r²SCAN predicts that orthorhombic Nb1 Ni1 Si1 (Pnma) has a G of 105 GPa and a Young's modulus of elasticity of 272 GPa.
r2SCAN+U predicts that tetragonal Ca1 F8 Li2 U1 (I-4) has a G of 27 GPa and a Young's modulus of elasticity of 72 GPa.
r²SCAN gives tetragonal B1 Ge2 V5 (I4/mcm) a G of 124 GPa and a Young's modulus of elasticity of 309 GPa.
r²SCAN gives Zn2SiSe4 (I-42m) a G of 25 GPa and a Young's modulus of elasticity of 62 GPa.
r2SCAN+U predicts that hexagonal perovskite Ba3Fe2TeO9 has a G of 75 GPa and a Young's modulus of elasticity of 189 GPa.
r²SCAN gives purple plague (AuAl2) (Fm-3m) a G of 45 GPa and a Young's modulus of elasticity of 119 GPa.
r2SCAN+U predicts that orthorhombic O5 Ti2 Y1 (Pmn21) has a G of 51 GPa and a Young's modulus of elasticity of 131 GPa.
r2SCAN+U gives monoclinic Cr1 O4 Zr1 (C2/c) a G of 98 GPa and a Young's modulus of elasticity of 258 GPa.
r²SCAN gives spinel magnesium chromite a G of 75 GPa and a Young's modulus of elasticity of 198 GPa.
r²SCAN predicts that PrCoBN (P4/nmm) has a G of 87 GPa and a Young's modulus of elasticity of 226 GPa.
r2SCAN+rVV10 predicts that tetragonal Cd1 Se5 Zn4 (I-4) has a G of 26 GPa and a Young's modulus of elasticity of 68 GPa.
r²SCAN predicts that orthorhombic Ni1 Ti2 Zr1 (Cmcm) has a G of 46 GPa and a Young's modulus of elasticity of 123 GPa.